Simulation summary

We ran transition-state theory on HSE06-D3(BJ)//r2SCAN+rVV10 on the reaction OH* + Si(nBu)(OH)3 → C4H11O3Si* + H2O (Si(nBu)(OH)3 = butyltrihydroxysilane) on amorphous Al2O3 with 7.2 OH per nm² (1.11 nm² cell, gas at 10 Pa) (remark: r2SCAN+rVV10 missed its lab check on sticking probabilities; one patch of a glass that a learned potential made; the slab has a lower form; with estimated vibrations) and found that its log10 of the net rate per site in s⁻¹, ignoring competing reactions (150 °C) is 1.0, its log10 of the net rate per site in s⁻¹, ignoring competing reactions (250 °C) is 3.9, its log10 of the net rate per site in s⁻¹, ignoring competing reactions (350 °C) is 4.2 and its log10 of the net rate per site in s⁻¹, ignoring competing reactions (450 °C) is 4.0.